Calculated properties

[r²SCAN] Pb2O3 (space group R-3): electronic part of the relative permittivity at the r²SCAN level = 5.37
[r²SCAN] cubic LiSbSe2 (space group Fd-3m): electronic part of the relative permittivity at the r²SCAN level = 12.27
[r²SCAN] monoclinic Pb3ZrTi2O12 (space group P2/c): electronic part of the relative permittivity at the r²SCAN level = 6.44
[r²SCAN] triclinic OsSi4P4 (space group P1): electronic part of the relative permittivity at the r²SCAN level = 13.15